Compound  Symmetry  System  Theory  Result
MgLaY  -  (100)-oriented slab, ~8 Å thick, outermost Mg replaced by Zn  HSE12s+SOC  theoretical electronic band gap 0.00 eV
YRuZn2  I4/mmm, No. 139  (100) facet, film thickness 6.0 Å  HSE06  theoretical electronic band gap 0.00 eV
MoIr8  I4/mmm, No. 139  (100) facet, film thickness 8.1 Å  r²SCAN  average nearest-neighbor distance 2.607 angstrom; z_max − z_min of the slab's atomic positions 6.605 angstrom; shortest nearest-neighbor distance 2.571 angstrom
SrMg2PtGe  I4mm, No. 107  (100) facet, film thickness 4.4 Å  r²SCAN  surface energy 0.97 J/m2